{"compound": "ordered InSe₀.₅S₀.₅", "space_group": "P-3m1", "system": "S_Se⁰ defect, 32-atom supercell at -1.5% (0001) epitaxial strain", "method": "PBE+D3(BJ)", "mean outward shift of the defect site's first shell of neighbours [Å]": -0.026, "largest shift of a host atom [Å]": 0.028}
{"compound": "Zr₃PtS₄Te₄", "space_group": "Pm", "system": "Pt_Zr⁰ defect (site 1 of 3), 24-atom host supercell", "method": "r²SCAN+rVV10", "density of states within about 0.4 eV of the Fermi level [states/eV per atom]": 0.174}
{"compound": "InGaNAs", "space_group": "P3m1", "method": "RPBE+D3", "density of states within about 0.2 eV of the Fermi level [states/eV per atom]": 0.297}
{"compound": "Ga4AlAs5", "space_group": "R3m", "method": "MS2", "computed widest gap near the Fermi level [eV]": 0.987, "computed gap between filled and empty levels [eV]": 0.987, "measured": "Al0.2Ga0.8As (alloy, F-43m): band gap = 1.7 eV (film, host layers of quantum well solar cell)"}
{"compound": "ordered WSe₁.₂₅Te₀.₇₅", "space_group": "P3m1", "system": "Nb_W defect (site 2 of 4), 1-in-12 replacement", "method": "PBE+D3(BJ)", "substitution energy [eV]": -0.97}
{"compound": "LiBeAs", "space_group": "P4/nmm", "system": "P_As defect, 1-in-8 replacement", "method": "PBE+D3(BJ)", "remark": "doubtful: it includes the strain energy of another functional's geometry", "substitution energy [eV]": -0.35}
{"compound": "Sb₂Se₂Te", "space_group": "R-3m", "system": "2D sheet, number of layers: 2", "method": "PBE+D3(BJ)", "ionization energy [eV]": 5.09}
{"compound": "Hf₂TiCN₂", "space_group": "P3m1", "system": "B_C defect, 1-in-4 replacement", "method": "r2SCAN", "lattice constant a [Å]": 3.186, "lattice constant c [Å]": 7.718, "mean distance from the doped site to its 6 nearest neighbours [Å]": 2.232, "change in volume per atom [%]": 0.981}